Simulation summary

Crystal  Case  Theory  Remark  Result
cuprite copper(I) oxide  vacancy–H defect pair (V_Cu–H_i), charge 0, C3v symmetry  PBEsol at r2SCAN's lattice  may depend on the cell's size and k-points  d(H–O) at the defect 1.068 Å; d(H···O) from the defect H to the closest acceptor it faces 1.497 Å
wurtzite beryllia  vacancy–H defect pair (V_Be–H_i), charge -1, Cs symmetry  DFT-r2SCAN  -  d(H–O) at the defect 0.996 Å; d(H···O) from the defect H to the closest acceptor it faces 2.097 Å; net integrated spin magnetization 0 μB